| formula | system | functional | remark | ⟨q_Bader⟩ before modification, surface Ta sites taking up 3 added O [e] | mean Bader charge of surface Ta bonded to 3 added O, after modification [e] | initial mean bond distance to back-bonded Ta neighbours, intact bonds, for surface Ta that takes up 3 added O [angstrom] | dbb(Ta–Ta), mean over intact back bonds, after modification, surface Ta bonded to 3 added O [angstrom] |
|---|---|---|---|---|---|---|---|
| initially clean Ta(110) after adsorption of 26.1 O atoms per nm² | 0.92 nm² cell | r2SCAN+rVV10 | a rebuilt layer, which a real surface needn't reach | 0.01 | 0.94 | 2.841 | 2.946 |